DFT results

We ran r²SCAN on Ni3Sn [P6_3/mmc, no. 194] (biaxially strained by +1.6% in the (10-10) plane, cell otherwise fixed) and found that its mean NN distance is 2.548 Å, its min. Sn–1NN distance is 2.633 Å and its d_max from Sn to its first coordination shell is 2.668 Å.
When InAl3AsSb3 [P3m1] (on the lattice of InGa3AsSb3) is calculated with r²SCAN, the mean NN distance is 2.614 Å and the average distance from the Al site to its 4 nearest neighbors is 2.626 Å.
We ran r²SCAN on TiNbRu2 [P4/mmm, no. 123] (under +2.4% shear between [100] and [001]) and found that its mean NN distance is 2.667 Å, its min. Ru–1NN distance is 2.667 Å and its d_max from Ru to its first coordination shell is 2.728 Å.
When In2CoNiSb2 [R3m] (+1% biaxial strain in the (10-10) plane, other dimensions held) is calculated with r²SCAN, the mean NN distance is 2.673 Å, the min. Co–1NN distance is 2.667 Å and the d_max from Co to its first coordination shell is 2.685 Å.
When CrTiSiC3 [P3m1, no. 156] (at the lattice parameters of WTiSiC3) is calculated with r²SCAN, the mean NN distance is 1.955 Å and the average distance from the Cr site to its 4 nearest neighbors is 1.985 Å.
We ran r²SCAN on SrAgSi [P6_3/mmc, no. 194] (at the lattice parameters of SrCuSi) and found that its mean NN distance is 2.682 Å and its average distance from the Ag site to its 3 nearest neighbors is 2.357 Å.
We ran PBEsol on Li2BaMg2Ga2 [R-3m] (on the lattice of Li2BaMg2Si2) and found that its mean NN distance is 2.797 Å and its average distance from the Ga site to its 7 nearest neighbors is 2.786 Å.
We ran r²SCAN on Pd2InCu3 [P4/mmm, no. 123] (at the lattice parameters of Pd2AgCu3) and found that its mean NN distance is 2.582 Å and its average distance from the In site to its 14 nearest neighbors is 2.830 Å.
When V2Zn5Fe [C222, no. 21] is calculated with r²SCAN (remark: doubtful: two programs disagree under PBEsol), the mean NN distance is 2.571 Å, the lattice constant a is 5.992 Å and the average distance from the Fe site to its 12 nearest neighbors is 2.705 Å.
When ZnAg3Zr4Bi4 [I4mm, no. 107] (at the lattice parameters of Mg3ZnZr4Bi4) is calculated with r²SCAN, the mean NN distance is 3.022 Å and the average distance from the Ag site to its 9 nearest neighbors is 3.082 Å.
We ran r²SCAN on Mg2GeZn2O5 [R3m, no. 160] (at the lattice parameters of Mg2CdZn2O5) and found that its mean NN distance is 1.990 Å and its average distance from the Ge site to its 4 nearest neighbors is 2.201 Å.
We ran r²SCAN on SrCu2In2 [I4/mmm] (on the lattice of SrIr2In2) and found that its mean NN distance is 2.764 Å and its average distance from the Cu site to its 5 nearest neighbors is 2.674 Å.
When SrPt3In2 [P6/mmm] (on the lattice of SrPt3Al2) is calculated with r²SCAN, the mean NN distance is 2.675 Å and the average distance from the In site to its 6 nearest neighbors is 2.555 Å.
When MgPbF6 [R-3] (on the lattice of CdPbF6) is calculated with r²SCAN, the mean NN distance is 2.035 Å and the average distance from the Mg site to its 6 nearest neighbors is 2.028 Å.
When CaGa2Si2 [P-3m1, no. 164] is calculated with r²SCAN (remark: doubtful: two programs disagree under PBEsol), the mean NN distance is 2.580 Å.
We ran r²SCAN on NbRh2Zn [P4/mmm, no. 123] (at the lattice parameters of MoRh2Zn) and found that its mean NN distance is 2.626 Å and its average distance from the Nb site to its 12 nearest neighbors is 2.752 Å.
We ran r²SCAN on Ta2AsPO10 [P-4m2, no. 115] (remark: doubtful: two programs disagree under PBEsol) and found that its mean NN distance is 1.664 Å and its average distance d_avg from As to the 4 nearest atoms is 1.657 Å.
We ran r²SCAN on TaRu3Al2 [P4/mmm, no. 123] (at the lattice parameters of TaRu3In2) and found that its mean NN distance is 2.723 Å and its average distance from the Al site to its 14 nearest neighbors is 2.939 Å.
When In3GaB2P6 [P3m1] (on the lattice of In3GaB2As6) is calculated with r²SCAN, the mean NN distance is 2.324 Å and the mean distance between the P site and its first-shell neighbors is 2.463 Å.
When rhombohedral BTO (biaxially strained by +1.6% in the (11-20) plane, cell otherwise fixed) is calculated with r²SCAN, the mean NN distance is 2.044 Å, the min. Ti–1NN distance is 1.854 Å and the d_max from Ti to its first coordination shell is 2.248 Å.
We ran r²SCAN on Ta3Mn [Cmmm, no. 65] (at the lattice parameters of W3Mn) and found that its mean NN distance is 2.565 Å and its mean distance between the Ta site and its first-shell neighbors is 2.861 Å.
When Ba2Y2AsP [Imma, no. 74] (at the lattice parameters of Ba2Sc2AsP) is calculated with r²SCAN, the mean NN distance is 3.024 Å and the average distance from the Y site to its 8 nearest neighbors is 2.969 Å.
We ran r²SCAN on chalcopyrite silver aluminium sulfide [I-42d, no. 122] (under uniaxial strain of +2% in the [001] direction, other dimensions fixed) and found that its mean NN distance is 2.349 Å, its min. S–1NN distance is 2.271 Å and its d_max from S to its first coordination shell is 2.583 Å.
We ran r²SCAN on ZrGeSb [P4/nmm, no. 129] (under uniaxial strain of +2% in the [001] direction, other dimensions fixed) and found that its mean NN distance is 2.867 Å, its min. Ge–1NN distance is 2.704 Å and its d_max from Ge to its first coordination shell is 2.919 Å.
We ran r²SCAN on Ir5In [P-62m, no. 189] (at the lattice parameters of Pt5In) and found that its mean NN distance is 2.722 Å and its average distance from the Ir site to its 12 nearest neighbors is 2.822 Å.
We ran HSE06 on Al2PAsO8 [Cmmm, no. 65] (under +1.2% shear between [001] and [100]) and found that its mean NN distance is 1.745 Å, its min. P–1NN distance is 1.687 Å and its d_max from P to its first coordination shell is 1.734 Å.
When double perovskite MgLa2GeO6 (under uniaxial strain of +3% in the [11-20] direction, other dimensions fixed) is calculated with r²SCAN, the mean NN distance is 2.031 Å, the min. O–1NN distance is 1.899 Å and the d_max from O to its first coordination shell is 2.094 Å.
We ran HSE06 on PbCd4Se5 [Imm2, no. 44] (under +1.8% shear between [100] and [010]) and found that its mean NN distance is 2.687 Å, its min. Cd–1NN distance is 2.653 Å and its d_max from Cd to its first coordination shell is 2.714 Å.
When Nb2Ti2C3 [R3m, no. 160] (at the lattice parameters of Nb2V2C3) is calculated with r²SCAN, the mean NN distance is 2.104 Å and the mean distance between the Ti site and its first-shell neighbors is 2.124 Å.
When Mg5Cu3 [Cmmm, no. 65] (at the lattice parameters of Mg5Au3) is calculated with r²SCAN, the mean NN distance is 2.813 Å and the mean distance between the Cu site and its first-shell neighbors is 2.897 Å.
We ran r²SCAN on Hf3CO2 [I4/mmm, no. 139] (at the lattice parameters of Hf3CN2) and found that its mean NN distance is 2.213 Å and its average distance from the O site to its 6 nearest neighbors is 2.316 Å.
We ran PBEsol on LaTi5Al4 [P4/mmm] (on the lattice of LaSc5Al4) and found that its mean NN distance is 2.903 Å and its mean distance between the Ti site and its first-shell neighbors is 2.857 Å.